First-principles data

r2SCAN meta-GGA run on aluminum phosphide(100) surface (No. 216), slab thickness 19.2 Å, stepped termination, in-plane cell 5.47 Å × 5.47 Å (remark: may depend on the slab's thickness; on a k-mesh that may miss the band edges) finished: calculated electronic gap of the slab including its surface bands = 1.42 eV